DFT results

Rb3As7 in Cm by r²SCAN -> electronic permittivity by r2SCAN 4.82